With DFT-r2SCAN, we obtain for CuAu-ordered AlGaN2 (space group No. 115) a B_0 of 201 GPa.

With PET-OMat-S (machine-learned potential), we obtain for AuCuSn2 (space group Imm2) a B_0 of 75 GPa.

With PET-OMAD-S (machine-learned potential), we obtain for In6P4AsSb (space group No. 8) a B_0 of 57 GPa.

Calculations on Sr4ZrTiMn2O12 (space group No. 139) with PET-OMat-S (machine-learned potential) (remark: not the ground state) yield a B_0 of 141 GPa.

With MACE-MPA-0+D3(BJ) (machine-learned potential), we obtain for BaSr2ZrTi2O9 (space group P-3m1) a B_0 of 169 GPa.

With DFT-PBEsol, we obtain for Mg5Cd (space group No. 189) a B_0 of 42 GPa.

Calculations on LiCuIn2Te4 (space group No. 82) with PBE+D3(BJ) yield a B_0 of 38 GPa.

Measurements on InP (F-43m) find a bulk modulus of 72.47 GPa. With DFT-PBEsol, we obtain for zinc-blende InP (space group No. 216) a B_0 of 66 GPa.

Calculations on Al2In2Sb3As (space group No. 35) with MACE-MPA-0 (machine-learned potential) yield a B_0 of 48 GPa.

Calculations on Sn3S2Se4 (space group No. 8) with MACE-MPA-0+D3(BJ) (machine-learned potential) yield a B_0 of 30 GPa.

With PET-OMAD-S+D3(BJ) (machine-learned potential), we obtain for HfZrSi2Se2 (space group No. 74) a B_0 of 126 GPa.

Calculations on Ta3Zr2NbN3 (space group No. 8) with MACE-MPA-0 (machine-learned potential) yield a B_0 of 234 GPa.